Calculated properties

| Crystal | Space group | Case | Theory | Electronic DOS in a window of about ±0.2 eV centered on the Fermi energy [states/eV per atom] |
|---|---|---|---|---|
| Al₄YMg(100) surface | No. 71 | 4.5 Å film | MS-B86bl | 0.608 |